Simulation summary

ScZrAu4 in P4/mmm
functional: r²SCAN
mean Bader basin volume (Sc): 10.3 Å³
mean Bader basin volume (Zr): 13.1 Å³
mean Bader basin volume (Au): 21.9 Å³

intermetallic Mg2CoZn in Imm2, #44
functional: r²SCAN
volume: 16.0 Å³/atom

intermetallic TaCoRuRh in Pmmm, #47
functional: r²SCAN
sizes of spin moments (with spin-orbit coupling, Co): 1.54 μB
sizes of spin moments (with spin-orbit coupling, Ru): 0.26 μB

cobalt antimonide (Co2Sb3) in R-3c, #167
functional: r²SCAN
mean Bader basin volume (Co): 13.0 Å³
mean Bader basin volume (Sb): 23.2 Å³